Simulation summary

amorphous In-Zn oxide (In:Zn = 5:1), O atom (bonded to 4 In; 2.99 Å from the defect) at an O vacancy holding two H (charge 0; as two H on metals; the missing O was bonded to 3 In; nearest metals In at 2.0 Å, In at 2.3 Å, In at 2.5 Å, Zn at 2.9 Å and In at 3.4 Å) / r2SCAN (remark: not checked against measurements; a learned potential made the glass; with the core hole its sign may differ) / O 1s binding energy shift in the initial-state approximation, relative to the O mean in the pristine film 0.29 eV / change in the atom's initial-state O 1s binding energy on introducing the defect 0.00 eV
a-In-Ga-O (cation ratio In:Ga = 1:1), O atom (neighbours Ga at 1.91 Å (which has 4 O), Ga at 1.97 Å (5 O), In at 2.11 Å (5 O)), quenched structure 7, no defects / r2SCAN (remark: not checked against measurements; a learned potential made the glass) / O 1s binding energy shift in the initial-state approximation, relative to the O mean in the pristine film -0.33 eV
amorphous Ga2O3, O atom (bonded to 3 Ga; 3.90 Å from the defect) at interstitial H (charge -1; as H on metal; nearest metals Ga at 1.5 Å, Ga at 2.5 Å, Ga at 2.8 Å, Ga at 3.0 Å and Ga at 3.2 Å) / r2SCAN (remark: not checked against measurements; a learned potential made the glass; usually not the lowest form at this charge; includes a lasting rearrangement of the glass; without the cell's charged background, about 0.2 eV higher per unit of positive charge; with the core hole its sign may differ) / O 1s binding energy shift in the initial-state approximation, relative to the O mean in the pristine film -0.08 eV / change in the atom's initial-state O 1s binding energy on introducing the defect -0.06 eV
a-In-Ga-O (cation ratio In:Ga = 3:1), O atom (bonded to 2 In and 2 Ga; 2.56 Å from the defect) at an O vacancy holding one H (charge -1; as H on metal; the missing O was bonded to 3 In and 1 Ga; nearest metals In at 1.9 Å, In at 2.0 Å, Ga at 2.1 Å, In at 2.7 Å and Ga at 3.7 Å) / r2SCAN (remark: not checked against measurements; a learned potential made the glass; it may ionize in a larger cell; metals trap two of the electrons, and in HSE06 such forms are almost never as stable as charge +1; without the cell's charged background, about 0.2 eV higher per unit of positive charge; with the core hole its sign may differ) / O 1s binding energy shift in the initial-state approximation, relative to the O mean in the pristine film 0.52 eV / change in the atom's initial-state O 1s binding energy on introducing the defect 0.32 eV
amorphous In-Ga-Zn oxide (In:Ga:Zn = 2:1:2), O atom (neighbours Ga at 1.95 Å (which has 5 O), Zn at 1.96 Å (4 O), Zn at 2.00 Å (4 O), In at 2.10 Å (4 O)), defect-free, quenched sample 7 / r2SCAN (remark: not checked against measurements; a learned potential made the glass) / O 1s binding energy shift in the initial-state approximation, relative to the O mean in the pristine film 0.48 eV
amorphous In-Zn oxide (In:Zn = 1:3), O atom (bonded to 2 In and 2 Zn; 3.50 Å from the defect) at interstitial H (charge -1; as a hydroxyl; nearest metals In at 2.5 Å, Zn at 2.5 Å, Zn at 2.6 Å, Zn at 2.6 Å and Zn at 2.7 Å) / r2SCAN (remark: not checked against measurements; a learned potential made the glass; it may ionize in a larger cell; metals trap two of the electrons, and in HSE06 such forms are almost never as stable as charge +1; includes a lasting rearrangement of the glass; without the cell's charged background, about 0.2 eV higher per unit of positive charge; with the core hole its sign may differ) / O 1s binding energy shift in the initial-state approximation, relative to the O mean in the pristine film 0.14 eV / change in the atom's initial-state O 1s binding energy on introducing the defect -0.02 eV
amorphous In-Ga oxide (In:Ga = 1:5), O atom (bonded to 1 In and 2 Ga; 3.15 Å from the defect) at an O vacancy holding one H (charge +1; as H on metal; the missing O was bonded to 3 Ga; nearest metals Ga at 1.8 Å, Ga at 1.9 Å, Ga at 2.2 Å, Ga at 3.6 Å and Ga at 3.8 Å) / r2SCAN (remark: not checked against measurements; a learned potential made the glass; without the cell's charged background, about 0.2 eV higher per unit of positive charge; with the core hole its sign may differ) / O 1s binding energy shift in the initial-state approximation, relative to the O mean in the pristine film -0.01 eV / change in the atom's initial-state O 1s binding energy on introducing the defect -0.03 eV
a-In-Zn-O (cation ratio In:Zn = 2:1), O atom (bonded to 3 In and 1 Zn; 3.41 Å from the defect) at interstitial H (charge -1; as a hydroxyl; nearest metals In at 2.4 Å, In at 2.6 Å, Zn at 2.7 Å, Zn at 2.7 Å and In at 2.8 Å) / r2SCAN (remark: not checked against measurements; a learned potential made the glass; it may ionize in a larger cell; metals trap two of the electrons, and in HSE06 such forms are almost never as stable as charge +1; without the cell's charged background, about 0.2 eV higher per unit of positive charge; with the core hole its sign may differ) / O 1s binding energy shift in the initial-state approximation, relative to the O mean in the pristine film -0.26 eV / change in the atom's initial-state O 1s binding energy on introducing the defect 0.19 eV
amorphous In2O3, O atom (bonded to 4 In; 3.68 Å from the defect) at an O vacancy holding two H (charge +2; as one H on metal and a hydroxyl; the missing O was bonded to 4 In; nearest metals In at 2.0 Å, In at 2.3 Å, In at 2.4 Å, In at 2.9 Å and In at 4.0 Å) / r2SCAN (remark: not checked against measurements; a learned potential made the glass; without the cell's charged background, about 0.2 eV higher per unit of positive charge; with the core hole its sign may differ) / O 1s binding energy shift in the initial-state approximation, relative to the O mean in the pristine film 0.04 eV / change in the atom's initial-state O 1s binding energy on introducing the defect 0.06 eV
a-In-Ga-O (cation ratio In:Ga = 2:1), O atom (bonded to 1 In and 2 Ga; 2.59 Å from the defect) at interstitial H (charge -1; as H on metal; nearest metals Ga at 1.8 Å, In at 1.9 Å, Ga at 2.5 Å, Ga at 2.9 Å and Ga at 3.1 Å) / r2SCAN (remark: not checked against measurements; a learned potential made the glass; usually not the lowest form at this charge; without the cell's charged background, about 0.2 eV higher per unit of positive charge; with the core hole its sign may differ) / O 1s binding energy shift in the initial-state approximation, relative to the O mean in the pristine film 0.15 eV / change in the atom's initial-state O 1s binding energy on introducing the defect -0.01 eV
amorphous indium gallium zinc oxide with an atomic ratio of In:Ga:Zn = 1:2:1, O atom (bonded to 1 In and 3 Zn; 2.29 Å from the defect) at an O vacancy holding two H (charge +2; as one H on metal and a hydroxyl; the missing O was bonded to 2 Ga and 1 Zn; nearest metals Ga at 1.6 Å, Zn at 2.7 Å, Ga at 2.8 Å, Ga at 2.8 Å and Ga at 3.1 Å) / r2SCAN (remark: not checked against measurements; a learned potential made the glass; without the cell's charged background, about 0.2 eV higher per unit of positive charge; with the core hole its sign may differ) / O 1s binding energy shift in the initial-state approximation, relative to the O mean in the pristine film -0.10 eV / change in the atom's initial-state O 1s binding energy on introducing the defect 0.27 eV
a-In-Zn-O (cation ratio In:Zn = 1:2), O atom (bonded to 2 In and 2 Zn; 2.53 Å from the defect) at an O vacancy holding one H (charge +1; as H on metal; the missing O was bonded to 2 In and 2 Zn; nearest metals Zn at 2.0 Å, In at 2.1 Å, Zn at 2.1 Å, In at 2.5 Å and Zn at 2.9 Å) / r2SCAN (remark: not checked against measurements; a learned potential made the glass; without the cell's charged background, about 0.2 eV higher per unit of positive charge; with the core hole its sign may differ) / O 1s binding energy shift in the initial-state approximation, relative to the O mean in the pristine film -0.09 eV / change in the atom's initial-state O 1s binding energy on introducing the defect 0.05 eV